First-principles data

Q: What does DFT-HSE06 give for CaSiN2 (Cmce)?
A: The calculated energy gap is 3.41 eV.
Experimentally, CaSiN2 (orthorhombic, Pbca) has an optical gap of 4.16 eV (approximate value, diffuse reflection spectrum).

Task: estimate the AM05 result for orthorhombic NiP$_{3}$Si$_{2}$ (Imm2, orthorhombic) (+3% strain along the [100] axis, no transverse cell relaxation).
Answer: calculated energy gap 0.00 eV

Q: What does r2SCAN+rVV10 give for tetragonal CuMg$_{4}$Tl (I422, tetragonal)?
A: The calculated energy gap is 0.00 eV.

Task: estimate the DFT-HSE06 result for Ta2Pd3 (Fmmm).
Answer: calculated energy gap 0.00 eV